niobium phosphide (NbP) (space group I4<sub>1</sub>md, tetragonal), free-standing 1.84 nm thick (100) film, 11-layer slab at 300 K, current in the [010] direction
functional: DFT-r2SCAN
remark: not checked against measurements; magnetic here, unlike the bulk, perhaps spuriously; functionals differ widely on its moments; very sensitive to the Fermi level
ballistic conductance per width: 3.94 G₀/nm
ballistic conductance per cross-sectional area: 0.166 ×10¹⁵ S/m²
ratio to the bulk's ballistic conductance per area: 2.75
ratio to the bulk's conductivity (at the same constant relaxation time): 1.36
share of the ballistic conductance in the majority spin channel: 51 %

dinickel silicide (Ni<sub>2</sub>Si) (space group Pnma, orthorhombic), free-standing 0.37 nm thick (010) film, 2-layer slab at 300 K, current in the [100] direction
functional: PBEsol on rescaled r2SCAN geometries
remark: not checked against measurements
ballistic conductance per width: 7.21 G₀/nm
ballistic conductance per cross-sectional area: 1.51 ×10¹⁵ S/m²
ratio to the bulk's ballistic conductance per area: 2.20
ratio to the bulk's conductivity (at the same constant relaxation time): 1.87

hafnium disilicide (HfSi<sub>2</sub>) (space group Cmcm, orthorhombic), free-standing 0.97 nm thick (010) film, 6-atomic-layer slab, both surfaces Si-terminated, unrelaxed spacing of 2.10 Å to the subsurface Hf layer, T = 300 K, transport along [001]
functional: RPBE on rescaled r2SCAN geometries
remark: not checked against measurements
ballistic conductance per width (Fermi level shifted by -0.2 eV): 10.4 G₀/nm
ballistic conductance per width (Fermi level shifted by -0.1 eV): 11.0 G₀/nm
ballistic conductance per width (Fermi level shifted by +0.1 eV): 9.59 G₀/nm
ballistic conductance per width (Fermi level shifted by +0.2 eV): 8.65 G₀/nm

rhenium (Re) (space group P6<sub>3</sub>/mmc, hexagonal), free-standing 1.78 nm thick (0001) film, 8-layer slab at 300 K, current in the [11-20] direction
functional: PBEsol + non-self-consistent spin-orbit coupling on rescaled r2SCAN geometries
remark: not checked against measurements
ballistic conductance per width (Fermi level shifted by -0.2 eV): 27.6 G₀/nm
ballistic conductance per width (Fermi level shifted by -0.1 eV): 26.2 G₀/nm
ballistic conductance per width (Fermi level shifted by +0.1 eV): 21.9 G₀/nm
ballistic conductance per width (Fermi level shifted by +0.2 eV): 21.1 G₀/nm

titanium disilicide (TiSi<sub>2</sub>) (space group Cmcm, orthorhombic), free-standing 0.8 nm thick (110) film, 14 atomic planes thick, silicon outermost on each side, initially 0.40 Å from the silicon plane beneath, conduction along [1-10] at 300 K
functional: PBEsol on rescaled r2SCAN geometries
remark: not checked against measurements
ballistic conductance per width: 4.07 G₀/nm
ballistic conductance per cross-sectional area: 0.398 ×10¹⁵ S/m²
ratio to the bulk's ballistic conductance per area: 1.58
ratio to the bulk's conductivity (at the same constant relaxation time): 1.12

nickel (Ni) (space group Fm-3m, cubic), free-standing 0.52 nm thick (100) film, 3-layer slab at 300 K, current in the [001] direction
functional: r2SCAN on rescaled PBEsol geometries
remark: not checked against measurements
ballistic conductance per width: 11.2 G₀/nm
ballistic conductance per cross-sectional area: 1.66 ×10¹⁵ S/m²
ratio to the bulk's ballistic conductance per area: 0.990
ratio to the bulk's conductivity (at the same constant relaxation time): 0.967
share of the ballistic conductance in the majority spin channel: 33 %

ScAl (space group Pm-3m, cubic), free-standing 3.02 nm thick (111) film, conduction along [10-1] at 300 K, 31 layers of atoms, each face ending in aluminum
functional: DFT-r2SCAN
remark: not checked against measurements
ballistic conductance per width: 9.45 G₀/nm
ballistic conductance per cross-sectional area: 0.243 ×10¹⁵ S/m²
ratio to the bulk's ballistic conductance per area: 0.627
ratio to the bulk's conductivity (at the same constant relaxation time): 0.430

niobium (Nb) (space group Im-3m, cubic), free-standing 1.17 nm thick (110) film, 5-atomic-layer slab, ordered F adsorption on the top side at a coverage of 6.4 × 10¹⁴ atoms/cm², conduction along [1-1-1] at 300 K
functional: PBEsol on rescaled r2SCAN geometries
remark: not checked against measurements
ballistic conductance per width (Fermi level shifted by -0.2 eV): 18.6 G₀/nm
ballistic conductance per width (Fermi level shifted by -0.1 eV): 18.0 G₀/nm
ballistic conductance per width (Fermi level shifted by +0.1 eV): 15.8 G₀/nm
ballistic conductance per width (Fermi level shifted by +0.2 eV): 15.2 G₀/nm

Pd<sub>2</sub>Al<sub>3</sub> (space group P-3m1, trigonal), free-standing 0.21 nm thick (11-20) film, 1 monolayer, 300 K, transport along [0001]
functional: PBEsol on rescaled r2SCAN geometries
remark: not checked against measurements
ballistic conductance per width (Fermi level shifted by -0.2 eV): 3.26 G₀/nm
ballistic conductance per width (Fermi level shifted by -0.1 eV): 3.48 G₀/nm
ballistic conductance per width (Fermi level shifted by +0.1 eV): 3.82 G₀/nm
ballistic conductance per width (Fermi level shifted by +0.2 eV): 3.67 G₀/nm

IrSi (space group Pnma), free-standing 0.83 nm thick (101) film, 12 atomic layers, both faces Ir-terminated and cut 0.21 Å above the next Si layer, 300 K, current along [010]
functional: RPBE on rescaled r2SCAN geometries
remark: not checked against measurements; functionals differ widely on its moments
ballistic conductance per width (Fermi level shifted by -0.2 eV): 6.11 G₀/nm
ballistic conductance per width (Fermi level shifted by -0.1 eV): 7.21 G₀/nm
ballistic conductance per width (Fermi level shifted by +0.1 eV): 7.79 G₀/nm
ballistic conductance per width (Fermi level shifted by +0.2 eV): 7.77 G₀/nm

niobium disilicide (NbSi<sub>2</sub>) (space group P6<sub>2</sub>22, hexagonal), free-standing 0.78 nm thick (10-11) film, 20 atomic planes thick, silicon outermost on each side, initially 0.67 Å from the silicon plane beneath, conduction along [1-210] at 300 K
functional: DFT-r2SCAN
remark: not checked against measurements; partly reconstructed from the ideal cut
ballistic conductance per width: 1.66 G₀/nm
ballistic conductance per cross-sectional area: 0.164 ×10¹⁵ S/m²
ratio to the bulk's ballistic conductance per area: 0.459
ratio to the bulk's conductivity (at the same constant relaxation time): 0.299

TaSi2 (space group P6222), free-standing 0.87 nm thick (0001) film, 4 atomic layers, 300 K, current along [10-10]
functional: DFT-r2SCAN
remark: not checked against measurements
ballistic conductance per width (Fermi level shifted by -0.2 eV): 6.25 G₀/nm
ballistic conductance per width (Fermi level shifted by -0.1 eV): 6.00 G₀/nm
ballistic conductance per width (Fermi level shifted by +0.1 eV): 6.52 G₀/nm
ballistic conductance per width (Fermi level shifted by +0.2 eV): 5.77 G₀/nm